Simulation summary

Q: What does r2SCAN meta-GGA give for Ag2Au2Zn7 (Imm2)?
A: The electric field gradient Vzz at Au is 10.2 ×10²¹ V/m², the (Vxx − Vyy)/Vzz at the Au site is 0.36, the magnitude of the Au quadrupole coupling constant is 135 MHz and the highest-frequency Au NQR line is 68.8 MHz.

Task: estimate the r2SCAN meta-GGA result for Ca2PtSi3 (#69).
Answer: electric field gradient Vzz at Pt 41.3 ×10²¹ V/m² and (Vxx − Vyy)/Vzz at the Pt site 0.01

Q: What does r2SCAN meta-GGA give for PtSc2Sn (#11)?
A: The electric field gradient Vzz at Pt is 12.7 ×10²¹ V/m² and the (Vxx − Vyy)/Vzz at the Pt site is 0.21.

Q: What does r2SCAN meta-GGA give for BiIrSr4 (#15)?
A: The electric field gradient Vzz at Ir is -19.7 ×10²¹ V/m², the (Vxx − Vyy)/Vzz at the Ir site is 0.54, the magnitude of the Ir quadrupole coupling constant is 389 MHz, the highest-frequency Ir NQR line is 204 MHz and the electric field gradient Vzz at Bi is 20.2 ×10²¹ V/m².

Task: estimate the r2SCAN meta-GGA result for AuMg2Pd6 (#136).
Answer: electric field gradient Vzz at Au -12.0 ×10²¹ V/m² and (Vxx − Vyy)/Vzz at the Au site 0.12

Task: estimate the r2SCAN meta-GGA result for La3PtSi3 (#12).
Answer: electric field gradient Vzz at Pt 44.1 ×10²¹ V/m² and (Vxx − Vyy)/Vzz at the Pt site 0.23

Task: estimate the r2SCAN meta-GGA result for Zr2Ir2Ge (C2/c).
Answer: electric field gradient Vzz at Ir 29.1 ×10²¹ V/m² and (Vxx − Vyy)/Vzz at the Ir site 0.80

Q: What does r²SCAN+rVV10 give for mercuric sulfide (#136)?
A: The electric field gradient Vzz at Hg is 17.2 ×10²¹ V/m², the (Vxx − Vyy)/Vzz at the Hg site is 0.47, the magnitude of the Hg quadrupole coupling constant is 161 MHz and the highest-frequency Hg NQR line is 83.3 MHz.

Q: What does r2SCAN meta-GGA give for Ca2IrPd3Ge4 (P-4m2)?
A: The electric field gradient Vzz at Ir is -0.57 ×10²¹ V/m² and the (Vxx − Vyy)/Vzz at the Ir site is 0.00.

Task: estimate the r2SCAN meta-GGA result for Ba2Zn (#36).
Answer: electric field gradient Vzz at Zn -2.38 ×10²¹ V/m², (Vxx − Vyy)/Vzz at the Zn site 0.88, magnitude of the Zn quadrupole coupling constant 7.01 MHz and highest-frequency Zn NQR line 1.89 MHz

Task: estimate the r2SCAN meta-GGA result for RuPt2Al3 (P4/mmm).
Answer: electric field gradient Vzz at Pt -14.3 ×10²¹ V/m² and (Vxx − Vyy)/Vzz at the Pt site 0.00

Q: What does r2SCAN meta-GGA give for GaO6OsSr (#149)?
A: The electric field gradient Vzz at Os is -34.9 ×10²¹ V/m², the (Vxx − Vyy)/Vzz at the Os site is 0.19, the magnitude of the Os quadrupole coupling constant is 726 MHz and the highest-frequency Os NQR line is 365 MHz.

Q: What does r2SCAN meta-GGA give for H3IrLu (#63)?
A: The electric field gradient Vzz at Ir is 21.3 ×10²¹ V/m² and the (Vxx − Vyy)/Vzz at the Ir site is 0.04.

Task: estimate the r2SCAN meta-GGA result for CsF6IrRb2 (#59).
Answer: electric field gradient Vzz at Ir 0.74 ×10²¹ V/m², (Vxx − Vyy)/Vzz at the Ir site 0.20, magnitude of the Ir quadrupole coupling constant 14.7 MHz and highest-frequency Ir NQR line 7.39 MHz

Task: estimate the r²SCAN+rVV10 result for ClIrLa2 (#166).
Answer: electric field gradient Vzz at La -0.81 ×10²¹ V/m², magnitude of the La quadrupole coupling constant 4.05 MHz, highest-frequency La NQR line 0.868 MHz, electric field gradient Vzz at Ir -16.8 ×10²¹ V/m² and (Vxx − Vyy)/Vzz at the Ir site 0.00

Task: estimate the r2SCAN meta-GGA result for AgPt2Zr (#123).
Answer: electric field gradient Vzz at Pt -16.7 ×10²¹ V/m² and (Vxx − Vyy)/Vzz at the Pt site 0.00

Task: estimate the r2SCAN meta-GGA result for Ag3Au2Zn2 (#71).
Answer: electric field gradient Vzz at Au -7.79 ×10²¹ V/m², (Vxx − Vyy)/Vzz at the Au site 0.86, magnitude of the Au quadrupole coupling constant 103 MHz and highest-frequency Au NQR line 57.4 MHz

Task: estimate the r2SCAN meta-GGA result for CaFeAuP (P4/nmm).
Answer: electric field gradient Vzz at Au 45.0 ×10²¹ V/m², (Vxx − Vyy)/Vzz at the Au site 0.07, magnitude of the Au quadrupole coupling constant 596 MHz and highest-frequency Au NQR line 298 MHz

Q: What does r²SCAN+rVV10 give for Ba4GaZn (#123)?
A: The electric field gradient Vzz at Zn is 0.79 ×10²¹ V/m², the (Vxx − Vyy)/Vzz at the Zn site is 0.00, the magnitude of the Zn quadrupole coupling constant is 2.34 MHz and the highest-frequency Zn NQR line is 0.703 MHz.

Q: What does r2SCAN meta-GGA give for LaPdPt (#74)?
A: The electric field gradient Vzz at Pt is -26.3 ×10²¹ V/m² and the (Vxx − Vyy)/Vzz at the Pt site is 0.28.

Q: What does r2SCAN meta-GGA give for CaCuAuP (P4/nmm)?
A: The electric field gradient Vzz at Au is 38.7 ×10²¹ V/m², the (Vxx − Vyy)/Vzz at the Au site is 0.00, the magnitude of the Au quadrupole coupling constant is 511 MHz and the highest-frequency Au NQR line is 256 MHz.

Task: estimate the r²SCAN+rVV10 result for ClNNp (#166).
Answer: electric field gradient Vzz at N -0.52 ×10²¹ V/m², (Vxx − Vyy)/Vzz at the N site 0.00, magnitude of the N quadrupole coupling constant 0.255 MHz, highest-frequency N NQR line 0.191 MHz, electric field gradient Vzz at Cl 0.75 ×10²¹ V/m² and (Vxx − Vyy)/Vzz at the Cl site 0.00

Task: estimate the r²SCAN+rVV10 result for Co5La12Ni (#12).
Answer: electric field gradient Vzz at Ni -1.11 ×10²¹ V/m², (Vxx − Vyy)/Vzz at the Ni site 0.39, magnitude of the Ni quadrupole coupling constant 4.33 MHz and highest-frequency Ni NQR line 2.22 MHz

Task: estimate the r2SCAN meta-GGA result for CuIr2Sc4 (#166).
Answer: electric field gradient Vzz at Ir 2.75 ×10²¹ V/m², (Vxx − Vyy)/Vzz at the Ir site 0.00, magnitude of the Ir quadrupole coupling constant 54.2 MHz and highest-frequency Ir NQR line 27.1 MHz

Q: What does r2SCAN meta-GGA give for Ca7In2Ga (C2/c)?
A: The electric field gradient Vzz at In is 3.98 ×10²¹ V/m², the (Vxx − Vyy)/Vzz at the In site is 0.78, the magnitude of the In quadrupole coupling constant is 74.2 MHz, the highest-frequency In NQR line is 11.7 MHz, the electric field gradient Vzz at Ga is -3.54 ×10²¹ V/m² and the (Vxx − Vyy)/Vzz at the Ga site is 0.03.

Q: What does r²SCAN+rVV10 give for HgRbScTe3 (#63)?
A: The electric field gradient Vzz at Hg is -11.7 ×10²¹ V/m² and the (Vxx − Vyy)/Vzz at the Hg site is 0.86.

Task: estimate the r2SCAN meta-GGA result for CoIr3K4S8 (#166).
Answer: electric field gradient Vzz at Ir 9.78 ×10²¹ V/m² and (Vxx − Vyy)/Vzz at the Ir site 0.74

Task: estimate the r2SCAN meta-GGA result for IrNi5Ti6 (#12).
Answer: electric field gradient Vzz at Ir -12.2 ×10²¹ V/m², (Vxx − Vyy)/Vzz at the Ir site 0.19, magnitude of the Ir quadrupole coupling constant 241 MHz and highest-frequency Ir NQR line 121 MHz

Task: estimate the r²SCAN+rVV10 result for Hg3MgTe4 (#215).
Answer: electric field gradient Vzz at Hg 1.13 ×10²¹ V/m², (Vxx − Vyy)/Vzz at the Hg site 0.00, magnitude of the Hg quadrupole coupling constant 10.6 MHz and highest-frequency Hg NQR line 5.30 MHz

Q: What does r²SCAN+rVV10 give for C14H24AuKN2O6S2 (P-1)?
A: The electric field gradient Vzz at Au is -54.1 ×10²¹ V/m² and the (Vxx − Vyy)/Vzz at the Au site is 0.37.

Q: What does r²SCAN+rVV10 give for AgCl4HgNa (#74)?
A: The electric field gradient Vzz at Hg is 30.0 ×10²¹ V/m², the (Vxx − Vyy)/Vzz at the Hg site is 0.86, the magnitude of the Hg quadrupole coupling constant is 281 MHz and the highest-frequency Hg NQR line is 157 MHz.

Task: estimate the r²SCAN+rVV10 result for Cl6HfHgTl2 (#146).
Answer: electric field gradient Vzz at Hg -1.16 ×10²¹ V/m², (Vxx − Vyy)/Vzz at the Hg site 0.00, magnitude of the Hg quadrupole coupling constant 10.9 MHz, highest-frequency Hg NQR line 5.43 MHz and electric field gradient Vzz at Hf -1.17 ×10²¹ V/m²